Calculated properties

Task: estimate the HSE06 result for Ta2ZrN (P4/nmm, No. 129).
Answer: theoretical bandgap energy 0.00 eV

Q: What does r²SCANh give for Sc18ZnY8N27 (P3m1, No. 156)?
A: The theoretical bandgap energy is 0.00 eV.